Calculated properties

crystal, symmetry, theory, energy of formation [eV/atom]
lanthanum copper gold oxide La7Cu16AuO32, P1, r2SCAN+U, -1.67
Hf7B10N2, P-6m2, r²SCAN, -1.24